DFT results

HfSn₂Te₃S₂Se, nanosheet; PBEsol; DOS within ~0.4 eV of EF: 0.259 states/eV per atom; mixing energy relative to isostructural HfSn₂S₅Se and HfSn₂Te₅Se sheets: -19.14 meV per atom
GaAl [#39]; LDA; volume per atom: 19 A^3/atom
BeCo2Si [Fm-3m], (110) surface, 7.5 Å film; LDA; vacuum work function: 5.4 eV
ScAlN2 [Cm]; PBEsol; volume per atom: 12 A^3/atom